First-principles data

PBEsol ΔSCF on r2SCAN+rVV10 geometries run on SiO2(101) (α-cristobalite, single SiOH: 4.9 nm⁻²), N atom (in C12H31MoN4; bonded to H, C and Mo; accepting an H bond from O) of the adsorbed product of the step O-H* + Mo(NtBu)2(NMe2)2 → O-Mo(NtBu)(NHtBu)(NMe2)2*, adsorption density 0.61 nm⁻² (remark: not checked against measurements; the product may have lower forms) finished: core-level N 1s binding-energy shift (relative to N bonded to C and Mo in gaseous Mo(NtBu)2(NMe2)2) = 0.83 eV
HSE06 ΔSCF on r2SCAN geometries run on beta-Si3N4 (space group P63/m), P on Si's site next to P on Si's site, charge -2, atom: N with 1 P at 1.53 Å and 1 Si at 1.66 Å, 1.5 Å from the defect (remark: such values missed their lab check) finished: ΔEB(N 1s) relative to the same site in the perfect lattice = -2.13 eV, N 1s XPS chemical shift vs. the mean of all nitrogen sites in the defect-free crystal = -2.44 eV